{"formula": "orthorhombic CrIr₃", "sg": "Pmmn, #59", "xc": "DFT (PBEsol)", "density of electronic states g(E) within roughly 0.4 eV on either side of the Fermi level [states/eV per atom]": 0.857}
{"formula": "Ti2Ir2Co2ZnAl", "sg": "P-4m2", "case": "neutral Zn-on-Ti antisite (site 1 of 2), 32-atom cell", "xc": "DFT (r2SCAN)", "density of electronic states g(E) within roughly 0.4 eV on either side of the Fermi level [states/eV per atom]": 0.406, "spin polarization around the Fermi energy [%]": 18.23, "net spin magnetisation per cell [μB]": 4.232, "largest atomic spin magnetic moment [μB]": 1.097}
{"formula": "orthorhombic MgZr₃Ir₂NiAl₂", "sg": "Amm2, #38", "xc": "optB88-vdW", "density of electronic states g(E) within roughly 0.4 eV on either side of the Fermi level [states/eV per atom]": 0.633}
{"formula": "Ti6CuTeSe", "sg": "P-6", "xc": "SG4", "density of electronic states g(E) within roughly 0.4 eV on either side of the Fermi level [states/eV per atom]": 0.846, "excess enthalpy over a mechanical mixture of P-62m Ti₆CuTe₂ and P-62m Ti₆CuSe₂ [meV atom⁻¹]": 4.815}
{"formula": "hexagonal BaMgCu", "sg": "P-62m, #189", "xc": "DFT (PBEsol)", "density of electronic states g(E) within roughly 0.4 eV on either side of the Fermi level [states/eV per atom]": 0.681}
{"formula": "tetragonal Nb₄N₃", "xc": "HSE12s", "density of electronic states g(E) within roughly 0.4 eV on either side of the Fermi level [states/eV per atom]": 0.323}
{"formula": "cubic MgTl₂CoF₆", "sg": "Fm-3m, #225", "case": "Ga on the Co site (GaCo), 1 in 4", "xc": "DFT (PBEsol)", "density of electronic states g(E) within roughly 0.4 eV on either side of the Fermi level [states/eV per atom]": 0.315, "spin polarization around the Fermi energy [%]": -100, "net spin magnetisation per cell [μB]": 8, "largest atomic spin magnetic moment [μB]": 2.409}
{"formula": "trigonal Ta₂Mo₂Se₅Te₃", "sg": "P3m1, #156", "case": "neutral Ta-on-Mo antisite defect (TaMo) (next to 6 Se), 36-atom cell", "xc": "hybrid DFT (HSE06)", "density of electronic states g(E) within roughly 0.4 eV on either side of the Fermi level [states/eV per atom]": 0.211, "spin polarization around the Fermi energy [%]": -15.21, "largest atomic spin magnetic moment [μB]": 0.514}
{"formula": "monoclinic Sc₂CuGa₂", "sg": "C2/m, #12", "case": "neutral Cu-on-Sc antisite defect (CuSc) (10-fold site), 30-atom cell", "xc": "MVS", "density of electronic states g(E) within roughly 0.4 eV on either side of the Fermi level [states/eV per atom]": 0.487}
{"formula": "1T-PdSe₂", "sg": "P-3m1, #164", "xc": "HSE12s", "density of electronic states g(E) within roughly 0.4 eV on either side of the Fermi level [states/eV per atom]": 0.301}
{"formula": "hexagonal Zr₆NiGa₂", "sg": "P-62m, #189", "case": "neutral Zr monovacancy (VZr) (14-fold site), 27-atom cell", "xc": "hybrid DFT (HSE06)", "density of electronic states g(E) within roughly 0.4 eV on either side of the Fermi level [states/eV per atom]": 0.764}
{"formula": "α-WC", "case": "Mn on the W site (MnW), 1 in 18", "xc": "AM05", "density of electronic states g(E) within roughly 0.4 eV on either side of the Fermi level [states/eV per atom]": 0.163}
{"formula": "Y6Si2PTe3", "sg": "C2/m", "case": "neutral Te vacancy (site 2 of 2), 36-atom cell", "xc": "SG4", "density of electronic states g(E) within roughly 0.4 eV on either side of the Fermi level [states/eV per atom]": 0.334}
{"formula": "MgCu2O3", "sg": "Pmmn", "case": "Cr substituting for Cu, 1 in 16", "xc": "DFT (r2SCAN)", "remark": "doubtful", "density of electronic states g(E) within roughly 0.4 eV on either side of the Fermi level [states/eV per atom]": 0.258, "net spin magnetisation per cell [μB]": 0.075, "spin polarization around the Fermi energy [%]": -2.63}
{"formula": "tetragonal Co₄NiSi₅", "sg": "P4/m, #83", "xc": "DFT (r2SCAN)", "remark": "doubtful: the run may have ended in a false, metastable or unconverged electronic or spin state", "density of electronic states g(E) within roughly 0.4 eV on either side of the Fermi level [states/eV per atom]": 0.465, "spin polarization around the Fermi energy [%]": -23.14, "largest atomic spin magnetic moment [μB]": 0.476}
{"formula": "LaPd2Hg2", "sg": "Fmmm", "xc": "hybrid DFT (HSE06)", "density of electronic states g(E) within roughly 0.4 eV on either side of the Fermi level [states/eV per atom]": 0.459}
{"formula": "Ag3Cu2Al5", "sg": "Cm", "case": "Si substituting for Al (next to 1 Ag, 6 Al and 5 Cu), 1 in 15", "xc": "hybrid DFT (HSE06)", "density of electronic states g(E) within roughly 0.4 eV on either side of the Fermi level [states/eV per atom]": 0.212}
{"formula": "orthorhombic CuAgIn₂Sb₂S₈", "sg": "Imm2, #44", "xc": "DFT (PBEsol)", "density of electronic states g(E) within roughly 0.4 eV on either side of the Fermi level [states/eV per atom]": 0.300, "excess enthalpy over a mechanical mixture of Imma AgInSbS₄ and Imma CuInSbS₄ [meV atom⁻¹]": 4.718}
{"formula": "trigonal Ge₂Si₅C", "sg": "P3m1, #156", "case": "Ga on the Si site (GaSi) (site 3 of 5), 5% Ga", "xc": "AM05", "density of electronic states g(E) within roughly 0.4 eV on either side of the Fermi level [states/eV per atom]": 0.108}
{"formula": "trigonal Sc₂Ru₃Sn", "sg": "P-3m1, #164", "case": "Ag on the Ru site (AgRu) (next to 6 Sc and 2 Sn), 1 in 18", "xc": "DFT (PBEsol)", "density of electronic states g(E) within roughly 0.4 eV on either side of the Fermi level [states/eV per atom]": 0.682}
{"formula": "tetragonal LaRhSn₅", "sg": "P4/mmm, #123", "xc": "DFT (r2SCAN)", "density of electronic states g(E) within roughly 0.4 eV on either side of the Fermi level [states/eV per atom]": 0.463}
{"formula": "hexagonal ScInAl", "sg": "P-6m2, #187", "xc": "BLYP", "density of electronic states g(E) within roughly 0.4 eV on either side of the Fermi level [states/eV per atom]": 0.466}
{"formula": "orthorhombic SrCa₃Pd₄Ag₄", "sg": "Pmm2, #25", "xc": "DFT (r2SCAN)", "density of electronic states g(E) within roughly 0.4 eV on either side of the Fermi level [states/eV per atom]": 0.333, "Voigt–Reuss–Hill shear modulus [GPa]": 30.71, "Young's modulus E in the Hill approximation [GPa]": 81.58, "excess enthalpy over a mechanical mixture of Imma CaPdAg and Imma SrPdAg [meV atom⁻¹]": 1.834, "VRH Poisson's ratio": 0.328, "isotropic aggregate V_P [km/s]": 4.093}
{"formula": "triclinic Ir₆Cu₆Al₁₁Ga", "sg": "P1, #1", "case": "middle pair", "xc": "HISS", "density of electronic states g(E) within roughly 0.4 eV on either side of the Fermi level [states/eV per atom]": 0.058}
{"formula": "CsCl-type PdAl", "case": "Si on the Pd site (SiPd), 1 in 16", "xc": "DFT (PBEsol)", "density of electronic states g(E) within roughly 0.4 eV on either side of the Fermi level [states/eV per atom]": 0.298}
{"formula": "hexagonal Ta₃W₄N₇", "sg": "P-6m2, #187", "case": "Sn on the W site (SnW) (site 1 of 2), 25% Sn", "xc": "hybrid DFT (HSE06)", "density of electronic states g(E) within roughly 0.4 eV on either side of the Fermi level [states/eV per atom]": 0.219}
{"formula": "monoclinic Y₆GeTe₃Se₂", "sg": "C2/m, #12", "case": "Br on the Te site (BrTe) (site 1 of 2), 1 in 9", "xc": "DFT (r2SCAN)", "density of electronic states g(E) within roughly 0.4 eV on either side of the Fermi level [states/eV per atom]": 0.398}
{"formula": "monoclinic PtCo₂Cu₂Al₅", "sg": "C2/m, #12", "xc": "BEEF-vdW", "density of electronic states g(E) within roughly 0.4 eV on either side of the Fermi level [states/eV per atom]": 0.452}
{"formula": "cubic Sc₆In₂N", "sg": "Fm-3m, #225", "case": "neutral Sc monovacancy (VSc), 36-atom cell", "xc": "r2SCAN+D3(BJ)-ATM", "density of electronic states g(E) within roughly 0.4 eV on either side of the Fermi level [states/eV per atom]": 0.844}
{"formula": "orthorhombic Hf₁₂Ta₈Ga₁₁Ge", "sg": "Amm2, #38", "xc": "DFT (r2SCAN)", "density of electronic states g(E) within roughly 0.4 eV on either side of the Fermi level [states/eV per atom]": 0.444}
{"formula": "tetragonal RuZnSn₄", "sg": "I4/mcm, #140", "case": "neutral Zn-on-Sn antisite defect (ZnSn), 24-atom cell", "xc": "DFT (r2SCAN)", "remark": "doubtful", "density of electronic states g(E) within roughly 0.4 eV on either side of the Fermi level [states/eV per atom]": 0.204}
{"formula": "LaPd6Cu6", "sg": "C2/m", "case": "neutral Pd vacancy (site 1 of 3), 26-atom cell", "xc": "DFT (r2SCAN)", "density of electronic states g(E) within roughly 0.4 eV on either side of the Fermi level [states/eV per atom]": 0.326}